Calculated properties

Ba$_3$ThSe$_5$S$_2$ [Imm2], O substitutional on S (OS)
functional: r²SCAN+rVV10 with HSE06 band edges
remark: further charges may be stable
no. of unpaired electrons for defect charge +1: 1
no. of unpaired electrons for defect charge 0: 0.00

scheelite-type lanthanum orthoarsenate, N substitutional on O (NO)
functional: r²SCAN with HSE06 band edges
no. of unpaired electrons for defect charge +3: 0.00
no. of unpaired electrons for defect charge +2: 1
no. of unpaired electrons for defect charge +1: 0.00
no. of unpaired electrons for defect charge 0: 1
no. of unpaired electrons for defect charge -1: 0.00

sulvanite (Cu$_3$VS$_4$), Cl substitutional on S (Cl$_{S}$)
functional: r²SCAN with HSE06 band edges
no. of unpaired electrons for defect charge +1: 0.00
no. of unpaired electrons for defect charge 0: 1
no. of unpaired electrons for defect charge -1: 2

Mg$_3$Al$_{14}$O$_{24}$ [Cm], Si substitutional on Al (SiAl), 2a site at (0.67, 0, 0.67)
functional: r²SCAN with HSE06 band edges
no. of unpaired electrons for defect charge +1: 0.00
no. of unpaired electrons for defect charge 0: 1
no. of unpaired electrons for defect charge -1: 0.00